compound; case; functional; remark; lg θeq for molecular adsorption at 250 °C, with no reactions considered
methylated amorphous SiO2 with 2.8 Si-CH3/nm² and 1.4 OH/nm² (model of SiOCH); "tricarbonyl(trimethylenemethane)ruthenium adsorbed on a full inhibitor layer of butyltrihydroxysilane (bound by Si(nBu)(OH)3 → SiC4H11O3* + H*; 2.8 per nm²), surface cell area 1.45 nm², p = 10 Pa"; transition-state theory on HSE06-D3(BJ)//r2SCAN+rVV10; "not checked against measurements; one patch of a glass that a learned potential made; the slab may have a lower form; with estimated vibrations"; -8.8